HSE06 hybrid DFT gives Na₄Li₄HfSnO₈ (P-1) (remark: doubtful: it includes the strain energy of another functional's geometry) an enthalpy of mixing ΔH_mix from the C2/m end members Na₂Li₂HfO₄ and Na₂Li₂SnO₄ of 7.278 meV/atom.